Relaxed structures from a DFT study of a free-standing 0.44 nm diameter [0001] nanowire of Pd2Al3 (P-3m1); 5 atoms per repeat

They can include metastable forms, forms that only their symmetry keeps from distorting, and reference structures, such as a clean host or a free molecule. Many lattices were held, and may come from another functional.

A wire (3 Al and 2 Pd atoms), relaxed in PBEsol:
5
Lattice="5.1589 0 0 0 14.4 0 0 -7.2 12.4708" pbc="T F F"
Al 0 4.362 4.915
Pd 0.909 2.381 5.903
Al 3.468 2.455 6.083
Pd 4.25 4.498 7.126
Al 1.69 4.303 7.15

A wire (3 Al and 2 Pd atoms), relaxed in r2SCAN:
5
Lattice="5.1589 0 0 0 14.4 0 0 -7.2 12.4708" pbc="T F F"
Al 0 4.349 4.936
Pd 0.943 2.335 5.833
Al 3.522 2.493 6.134
Al 1.637 4.241 7.143
Pd 4.216 4.582 7.131
